Formula  Symmetry  Method  Remark  Result
orthorhombic silver platinum scandium oxide (AgPtScO4)  Imma, no. 74  r2SCAN  -  band gap Eg neglecting spin-orbit coupling (r2SCAN) 1.29 eV
tetragonal intermetallic Ti4IrPd3  P4/mmm, no. 123  r2SCAN  metallic, and in good metals electrons carry most of the heat  B/G ratio 2.61; P-wave velocity VP 5.35 km s⁻¹; transverse wave speed cT 2.70 km s⁻¹; mean sound speed 3.02 km s⁻¹; Debye temperature 362 K; minimum phonon thermal conductivity 0.97 W/(m K)
monoclinic barium arsenide (BaAs3)  P21/c, no. 14  r2SCAN+rVV10  -  electron effective mass 0.72 m0
CaCrNb2N4  Cmcm  r2SCAN  -  magnetization M 0.0 μB/atom
monoclinic K1 S1 Sb1 Se1  C2, no. 5  r2SCAN+rVV10  -  calculated SOC-corrected minimum direct gap 1.48 eV
Y6Pd5Sn  Cmmm  r2SCAN  -  average Bader volume of Y 15.9 Å3; average Bader volume of Pd 28.2 Å3; average Bader volume of Sn 31.7 Å3
tetragonal intermetallic WPd2Au  P4/mmm, no. 123  r2SCAN  -  5d-projected local density of states at the Fermi level per eV per tungsten atom 0.89; 4d-projected local density of states at the Fermi level per eV per palladium atom 0.29; 5d-projected local density of states at the Fermi level per eV per gold atom 0.13
cubic hafnium germanide (HfGe)  Fm-3m, no. 225  r2SCAN  -  unscreened plasma frequency 3.29 eV; square root of the mean-square Fermi velocity 6.20 ×10⁵ m/s; ρ·λ 29.7 ×10⁻¹⁶ Ω m²